Simulation summary

Within HSE06, a neutral germanium vacancy (next to 3 Hf and 6 Mo) in hafnium molybdenum germanide (HfMoGe) (P31m, trigonal) (calculated in a cell of 27 atoms) is found to have a density of states within about 0.4 eV of the Fermi level of 0.423 states/eV per atom. Within PBEsol, zinc at the aluminum position (next to 8 Ni) in intermetallic Ni₃CuAl₄ (Pmmm, orthorhombic) (substitution level 1/16) is found to have a density of states within about 0.4 eV of the Fermi level of 0.346 states/eV per atom. Antimony at the sulfur position (site 1 of 7) in Ta₂Sn₂S₇Se (P3m1, trigonal) (substitution level 1/28) was studied in LDA, where its density of states within about 0.4 eV of the Fermi level equals 0.349 states/eV per atom. Within WC, platinum at the yttrium position in CrB-type YSi (dopant: Pt, 25%) is found to have a density of states within about 0.4 eV of the Fermi level of 0.559 states/eV per atom. Within optPBE-vdW, yttrium at the hafnium position (13-fold site) in intermetallic Hf₄RhAu (P4/mmm, tetragonal) (substitution level 1/16) is found to have a density of states within about 0.4 eV of the Fermi level of 0.704 states/eV per atom. A neutral copper vacancy (site 1 of 2) in intermetallic Y₅ScCu₄ (P4/mmm, tetragonal) (calculated in a cell of 40 atoms) was studied in r2SCAN, where its density of states within about 0.4 eV of the Fermi level equals 0.932 states/eV per atom. cerium palladium phosphide (CePdP) (P6₃/mmc, hexagonal) was studied in HSE06, where its density of states within about 0.4 eV of the Fermi level equals 0.205 states/eV per atom, its spin polarisation near the Fermi level equals 27.04 % and its largest spin moment on one atom equals 0.991 μB. hafnium tantalum platinum silicide (HfTaPt₂Si₂) (Pmn2₁, orthorhombic) was studied in r2SCAN, where its density of states within about 0.4 eV of the Fermi level equals 0.430 states/eV per atom and its energy of mixing from HfPtSi and TaPtSi in the Pnma structure equals 9.721 meV/atom. Within rev-vdW-DF2, phosphorus at the arsenic position (next to 3 Mo and 1 Nb) in molybdenum niobium arsenide (MoNbAs₃) (C2/m, monoclinic) (substitution level 1/18) is found to have a density of states within about 0.4 eV of the Fermi level of 0.469 states/eV per atom. Gallium at the aluminum position in Heusler NbCo₂Al (Fm-3m, cubic) (substitution level 1/8) was studied in optPBE-vdW, where its density of states within about 0.4 eV of the Fermi level equals 0.492 states/eV per atom, its net spin moment of the cell equals 15.99 μB and its largest spin moment on one atom equals 1.007 μB. Manganese at the tantalum position in intermetallic Ta₂Ni₉Al (P4/mmm, tetragonal) (substitution level 1/8) was studied in r2SCAN (remark: doubtful), where its density of states within about 0.4 eV of the Fermi level equals 0.450 states/eV per atom. Within LDA, 1T-TaS₂ is found to have a density of states within about 0.4 eV of the Fermi level of 0.429 states/eV per atom. W₂MoCrC₃N (P1, triclinic) was studied in PBEsol, where its density of states within about 0.4 eV of the Fermi level equals 0.268 states/eV per atom and its energy of mixing from W2MoCrN4 and W2MoCrC4 in the P-62m structure equals -46.46 meV/atom. A neutral copper interstitial in magnesium vanadium indium sulfide (Mg₂VIn₃S₈) (R-3m, rhombohedral) (calculated in a cell of 28 atoms) was studied in HSE06, where its density of states within about 0.4 eV of the Fermi level equals 0.026 states/eV per atom, its spin polarisation near the Fermi level equals 99.87 %, its net spin moment of the cell equals 5 μB and its largest spin moment on one atom equals 2.517 μB. Gallium at the gold position (site 1 of 4) in intermetallic Mg₂Au₉Zn (P4/mmm, tetragonal) (substitution level 1/18) was studied in r²SCAN+SOC (remark: doubtful), where its density of states within about 0.4 eV of the Fermi level equals 0.295 states/eV per atom. platinum palladium nickel germanide (Pt₄PdNi₃Ge₈) (Cm, monoclinic) was studied in PBEsol, where its density of states within about 0.4 eV of the Fermi level equals 0.293 states/eV per atom. Ir5Rh4Co (P4/mmm) was studied in r2SCAN, where its density of states within about 0.4 eV of the Fermi level equals 1.139 states/eV per atom, its spin polarisation near the Fermi level equals -2.31 % and its largest spin moment on one atom equals 1.925 μB. Within r²SCAN+rVV10, intermetallic Sc₂HfIr₉ (P4/mmm, tetragonal) is found to have a density of states within about 0.4 eV of the Fermi level of 0.835 states/eV per atom. Within PBEsol, W3Ir2Ni (Amm2) is found to have a density of states within about 0.4 eV of the Fermi level of 0.728 states/eV per atom. Within PBEsol, intermetallic CoAu₂CuSn₄ (P3m1, trigonal) is found to have a density of states within about 0.4 eV of the Fermi level of 0.487 states/eV per atom. A neutral Ga vacancy (next to 4 N) in Ga3Al3N4As2 (P3m1) (36-atom cell) was studied in r²SCAN+SOC, where its density of states within about 0.4 eV of the Fermi level equals 0.095 states/eV per atom. Neutral manganese on the niobium site in intermetallic Nb₆MnRh (Pm-3, cubic) (calculated in a cell of 32 atoms) was studied in PBEsol (remark: doubtful), where its density of states within about 0.4 eV of the Fermi level equals 0.942 states/eV per atom, its spin polarisation near the Fermi level equals 0.90 %, its net spin moment of the cell equals 1.609 μB and its largest spin moment on one atom equals 1.772 μB. Tin at the copper position in copper oxide (CuO) (P4₂/mmc, tetragonal) (substitution level 1/16) was studied in HSE06, where its density of states within about 0.4 eV of the Fermi level equals 0.380 states/eV per atom. Within LAK, Nb₃Ru₃GeSi₂ (P-62m, hexagonal) is found to have a density of states within about 0.4 eV of the Fermi level of 0.619 states/eV per atom. Aluminum at the germanium position in La₄GeTe₃ (Cmmm, orthorhombic) (substitution level 1/4) was studied in r²SCAN+SOC, where its density of states within about 0.4 eV of the Fermi level equals 0.460 states/eV per atom. Within r²SCAN+SOC, Sr4Pd6Zn2Al7Ga (I-42m) is found to have a density of states within about 0.4 eV of the Fermi level of 0.510 states/eV per atom. Within r²SCAN+rVV10, intermetallic TaMnCo₂ (Fm-3m, cubic) is found to have a density of states within about 0.4 eV of the Fermi level of 0.428 states/eV per atom, a spin polarisation near the Fermi level of 73.71 % and a largest spin moment on one atom of 3.618 μB. Within mBEEF, a neutral palladium vacancy (site 3 of 5) in intermetallic HfPd₁₄Ag (P4/mmm, tetragonal) (calculated in a cell of 32 atoms) is found to have a density of states within about 0.4 eV of the Fermi level of 1.077 states/eV per atom. gold copper indium antimonide (Au₇CuIn₂Sb₂) (Fmmm, orthorhombic) was studied in LDA, where its density of states within about 0.4 eV of the Fermi level equals 0.380 states/eV per atom. A neutral platinum vacancy (site 2 of 3) in barium platinum nickel germanide (Ba₂Pt₄NiGe₃) (P-4m2, tetragonal) (calculated in a cell of 30 atoms) was studied in r²SCAN+SOC, where its density of states within about 0.4 eV of the Fermi level equals 0.716 states/eV per atom. Within LAK, platinum nickel germanide (PtNi₃Ge₄) (Pm, monoclinic) is found to have a density of states within about 0.4 eV of the Fermi level of 0.305 states/eV per atom. Within PBEsol, magnesium nickel oxide (Mg₇NiO₈) (P4/mmm, tetragonal) (remark: doubtful: the moment doesn't fit the electron count, so bands are partly filled on this k-mesh) is found to have a density of states within about 0.4 eV of the Fermi level of 0.081 states/eV per atom, a spin polarisation near the Fermi level of -15.98 % and a largest spin moment on one atom of 1.389 μB.